Computed values

According to r2SCAN meta-GGA, an H atom (of a hydroxyl; nearest O at 0.973 and 2.37 Å; its O has Zn at 2.05 Å (which has 5 O), Zn at 2.08 Å (5 O), In at 2.34 Å (5 O)) at interstitial H (charge +1; as a hydroxyl; nearest metals Zn at 2.5 Å, Zn at 2.6 Å, In at 2.7 Å, Zn at 2.9 Å and Zn at 3.0 Å) in amorphous phase of InGaZnO4 (3 K/ps quench) (remark: such values missed their lab check, which had only other elements; a learned potential made the glass) has a quadrupole coupling C_Q of ²H of 0.282 MHz and a field-gradient asymmetry η of 0.04.